DFT results

Formula	Space group	Case	expt.	Functional	Remark	Calculated electronic band gap [eV]
GaAlN2	Cm	-	-	PBE0@PBE	-	4.93
titanium trisulphide (TiS3)	P2_1/m, #11	+1.8% shear strain between [100] and [010]	unstrained TiS3 (P21/m): band gap = 1.3 eV	LC-ωPBE	-	5.80
Co3FeNi	P2_1/m, #11	on the lattice of FeCo3Pt	-	HSE	-	0.00
beta-MoSi2	P6222	-1.5% uniaxial strain along [11-20]	-	HSE	-	0.52
CrNbTa2W6	Amm2, #38	-	-	HSE	-	0.00
C17H22O5S	P1, #1	at 6 GPa	-	HSE06+D3(BJ)	doubtful: the cell isn't fully relaxed	4.43
NiAs-type NbS	P63/mmc	-2.25% uniaxial strain along [11-20]	-	r²SCAN	-	0.00
CoFe2Ni2Pt	P4mm, #99	-	-	HSE	-	0.00
lead(II) telluride (PbTe)	P6_3/mmc, #194	+2% uniaxial strain along [0001]	unstrained PbTe (phase not stated): band gap = 0.31 eV (300 K, at L point)	PBEsol0	-	1.00
C3GeSi2	Cm, #8	-1.6% biaxial strain in the (100) plane	-	GFN1-xTB (tight binding)	-	2.40
aluminium niobate (AlNbO4)	P2_12_12, #18	+0.5% biaxial strain in the (100) plane	-	evGW0@r2SCAN	-	4.10
AlAs3GaIn3P2	Pm, #6	-1.6% uniaxial strain along [001]	-	GGA-PBEsol	-	0.31
Pt4S7Se3Zr	P3m1, #156	+0.8% biaxial strain in the (0001) plane	-	HSE	-	0.19
S2Sb	C2/m, #12	+1.5% biaxial strain in the (001) plane	-	GW (G₀W₀@r2SCAN)	-	1.55
C3HfNb2W	R3m, #160	at 1.5 GPa	-	SOGGA11	-	0.00
RhSiTa4	I422, #97	-	-	GGA-PBEsol	-	0.00